| compound | symmetry | method | result |
|---|---|---|---|
| ordered Hf0.5Ti2.5Te | P-4m2, #115 | r2SCAN+rVV10 | heat of formation -0.34 eV/atom |
| Al1 B4 Mg1 | P6/mmm, #191 | r2SCAN | ρ_ph(300 K) along the best-conducting direction (r2SCAN) 3.29 uOhm cm; r2SCAN electrical resistivity anisotropy ratio (max/min) 1.59; Ziman resistivity ρ_e-ph at T = 77 K (r²SCAN) 0.09 uOhm cm; phonon-limited (1/ρ)(dρ/dT) at T = 300 K from r2SCAN 0.637 % per K; Drude mean free time of electrons at 300 K from the r2SCAN functional 33.1 fs; Drude plasma frequency calculated with r2SCAN 6.28 eV |